amorphous WO3 with 4.1 OH per nm² (a model of tungsten's native oxide) versus amorphous SiO2 with 4.1 OH per nm², initial uptake of MoCl5 after the inhibitor bis(dimethylamino)dimethylsilane (100 Pa; a full layer wherever it stays), precursor at 10 Pa / transition-state theory on rev-vdW-DF2//r2SCAN+rVV10 (no better than guessing on published processes) (remark: this method missed its lab check on sticking probabilities; first steps on ideal surfaces, not a film's selectivity; one patch of a glass that a learned potential made; the slab has a lower form; this approach missed its lab check on selectivity; uptake on oxidised W may be too high) / lg of the uptake rate on surface-oxidised W relative to that on SiO2, at 250 °C: 7.7